DFT results

| formula | system | method | remark | isotropic ²⁹Si hyperfine coupling a [MHz] | axial ²⁹Si hyperfine coupling b (A∥ = a + 2b) [MHz] |
|---|---|---|---|---|---|
| β-N4Si3 | B substituting for Si (B_Si), charge 0, spin 1/2, about Cs symmetry, nucleus: Si with 4 N at 1.73 to 1.75 Å, 4.13 Å from the atom with the most spin, mean of 2 alike | HSE06 | the isotropic part lacks core polarization | 1.20 | -0.22 |